Computed values

## Cs2SnBr2ClI3 (Fmm2)
PET-OMAD-S (machine-learned potential) results
volume: 38.9 Å³ per atom

## LiGaSe2 (R3m), V_Se^0 (next to 1 Ga and 3 Li), 28-site supercell, all Δμ = 0 relative to the elemental phases
AM05 results
remark: doubtful: it includes the strain energy of another functional's geometry
formation energy: 1.14 eV